Calculated properties

At the RPBE ΔSCF on r²SCAN+rVV10 geometries level, a surface Ni atom (bonded to 6 Al and 3 Ni, and to N of the adsorbate; 0.1 Å below the adsorbate-free surface's top heavy atom) beside intact adsorbed N2O on bare, unpassivated (110) NiAl (coverage 1.08 per nm²) (remark: its lab check passed, but had no case like this; at best metastable, as a reacted form is lower) shows a Ni 2p3/2 BE (vs. E<sub>F</sub>, one-point calibration to experiment) of 852.63 eV and a XPS chemical shift of Ni 2p3/2 from the substrate component of -0.25 eV. According to RPBE ΔSCF on r²SCAN+rVV10 geometries, a surface Ni atom (bonded to 4 Si, and to Cl of the adsorbate; 0.2 Å above the adsorbate-free surface's top heavy atom) beside intact adsorbed TaCl5 on NiSi(010) (clean surface, Pnma indexing, b = shortest axis) (coverage 0.89 per nm²) (remark: its lab check passed, but had no case like this; the thin slab distorts; the surface is metastable, as it has a lower form; its calibration, in a metal, may not carry over; at best metastable, as a reacted form is lower) has a Ni 2p3/2 BE (vs. E<sub>F</sub>, one-point calibration to experiment) of 852.88 eV.